With r2SCAN+rVV10 on rev-vdW-DF2 geometries, we obtain for an ordered monolayer of the thiol C7H8S (R-SH → RS* + H*, R = benzyl, H* on a surface anion) on bare m-WO₃(001) surface (3.69 × 10¹⁴ molecules/cm², 2 per cell) (remark: not checked against measurements; protons moved, so the layer isn't quite the equation's product) a monolayer formation energy per molecule from the uncoated substrate and the vapor (negative values favorable) of -1.43 eV.

Calculations on Ta_Hf-Al_Hf in polar orthorhombic HfO₂ (Pca2₁, #29) (most stable configuration of each charge state) with HSE06 hybrid DFT (remark: not checked against measurements) yield a lowest eigenvalue of the elastic dipole tensor in charge state 0 (positive for lattice expansion) of -14.2 eV, an intermediate eigenvalue of the elastic dipole tensor in charge state 0 (positive for lattice expansion) of -11.6 eV and a P1 in the 0 charge state (elastic dipole principal values ordered P1 ≥ P2 ≥ P3, positive for dilatation of the crystal) of -0.8 eV.